Calculated properties

Q: What does DFT (r2SCAN) give for O vacancy in the vicinity of the a-In3GaZn2O8/a-Al2O3 interface (0.4 Å into the amorphous Al2O3 from interface 1, total charge 0, reaction: the O vacancy + H2 → 2 H on its cations) (remark: one path at one site in one model; may include a change elsewhere in the stack; not checked against measurements)?
A: The energy change from the isolated neutral site and gaseous H2 to the final state is -0.71 eV.